## wurtzite ZnSe, Zn-site Ta, 1 in 24
HSE results
net spin magnetisation per cell: 3 μ_B
max. atomic spin moment ms: 1.376 μ_B

## Sn₂TiO₄ (space group P4₂/mbc), O-site H (next to 1 Sn and 2 Ti), 1 in 16
DFT-LDA results
remark: doubtful: the moment doesn't fit the electron count, so bands are partly filled on this k-mesh
net spin magnetisation per cell: 0.893 μ_B
max. atomic spin moment ms: 0.472 μ_B

## RuCd₂C₆N₆ (space group P3̄1m), N-site Se, 1 in 18
r²SCAN results
net spin magnetisation per cell: 1 μ_B
max. atomic spin moment ms: 0.427 μ_B

## W₂Ir₃Co₃ (space group Amm2)
r²SCAN results
net spin magnetisation per cell: 11.81 μ_B
max. atomic spin moment ms: 1.307 μ_B

## Ba₃ScIr₂O₉ (space group P3̄m1), Ba-site K (site 1 of 2), 1 in 6
HSE results
net spin magnetisation per cell: 7 μ_B
max. atomic spin moment ms: 1.048 μ_B

## columbite TiO₂, Ti-site Ag, 25% Ag
WC results
remark: doubtful: the moment doesn't fit the electron count, so bands are partly filled on this k-mesh
net spin magnetisation per cell: 0.779 μ_B
max. atomic spin moment ms: 0.232 μ_B

## PH4Br (space group P4/nmm), neutral Br vacancy, 48-atom cell
rVV10 results
net spin magnetisation per cell: 0.999 μ_B
max. atomic spin moment ms: 0.011 μ_B

## PbBiO2Cl (space group P21/m), Ge substituting for Bi, 1 in 8
mBEEF results
net spin magnetisation per cell: 0.999 μ_B
max. atomic spin moment ms: 0.357 μ_B

## CsTlIn₂I₄ (space group P2/m), neutral vacancy on the I sublattice (next to 1 Cs, 3 In and 2 Tl), 32-atom cell
GGA-PBEsol results
net spin magnetisation per cell: 1 μ_B
max. atomic spin moment ms: 0.151 μ_B

## ilmenite CdSnO3 (space group R-3), V substituting for Sn, 1 in 8
GGA-PBEsol results
remark: doubtful
net spin magnetisation per cell: 0.481 μ_B
max. atomic spin moment ms: 0.380 μ_B

## Zr₂FePtSb₂ (space group I4̄2d), Fe-site Mn, 1 in 4
BLYP results
net spin magnetisation per cell: 1 μ_B
max. atomic spin moment ms: 1.063 μ_B

## TiGeO₄ (space group Pmc2₁), O-site N (next to 2 Ge and 1 Ti), 1 in 16
PBEsol+SOC results
net spin magnetisation per cell: 1 μ_B
max. atomic spin moment ms: 0.531 μ_B
largest single-atom μ_orb (magnitude): 0.000 μ_B

## 4H-Ag, Mo at a substitutional site (site 1 of 2), 1 in 36
GGA-PBEsol results
remark: doubtful
net spin magnetisation per cell: 1.991 μ_B
max. atomic spin moment ms: 1.629 μ_B

## Ba₂SiSe₄ (space group Ama2), neutral vacancy on the Ba sublattice (8-fold site), 28-atom cell
r²SCAN+rVV10 results
remark: doubtful: the moment doesn't fit the electron count, so bands are partly filled on this k-mesh
net spin magnetisation per cell: 1.5 μ_B
max. atomic spin moment ms: 0.359 μ_B

## Ge3Zr2TiO9 (space group P3), Ga substituting for Ge (site 2 of 3), 1 in 9
DFT-LDA results
net spin magnetisation per cell: 1 μ_B
max. atomic spin moment ms: 0.371 μ_B

## wolframite-type ScNbO₄, Nb-site Ga, 1 in 4
r²SCAN results
net spin magnetisation per cell: 2.001 μ_B
max. atomic spin moment ms: 0.674 μ_B

## LiNbCl₆ (space group R3̄), Nb-site W, 1 in 4
r²SCAN results
net spin magnetisation per cell: 0.994 μ_B
max. atomic spin moment ms: 0.771 μ_B

## Cs₂BrClF₂ (space group I4mm), neutral vacancy on the Br sublattice, 30-atom cell
mTASK results
net spin magnetisation per cell: 1.001 μ_B
max. atomic spin moment ms: 0.518 μ_B

## LiNbO3-type ZnSnO₃, Sn-site Na, 12.5% Na
r²SCAN results
net spin magnetisation per cell: 3 μ_B
max. atomic spin moment ms: 0.232 μ_B

## Ga5Al3TeSe7 (space group P3m1), Br substituting for Se (site 3 of 7), 1 in 21
r²SCAN+D3(BJ) results
remark: doubtful: the moment doesn't fit the electron count, so bands are partly filled on this k-mesh
net spin magnetisation per cell: 0.625 μ_B
max. atomic spin moment ms: 0.033 μ_B

## orthorhombic InVO₄, vanadium-site Al, 1 in 6
r²SCAN results
net spin magnetisation per cell: 2 μ_B
max. atomic spin moment ms: 0.746 μ_B

## Nb2O5 (space group C2/m), Ca substituting for Nb, 1 in 8
r²SCAN results
net spin magnetisation per cell: 1 μ_B
max. atomic spin moment ms: 0.544 μ_B

## CsSiTe3 (space group Cc), I substituting for Te (site 2 of 6), 1 in 24
r²SCAN+D3(BJ) results
net spin magnetisation per cell: 1 μ_B
max. atomic spin moment ms: 0.237 μ_B

## TaN (space group I4₁md), neutral vacancy on the N sublattice, 36-atom cell
GGA-PBEsol results
remark: doubtful
net spin magnetisation per cell: 0.138 μ_B
max. atomic spin moment ms: 0.009 μ_B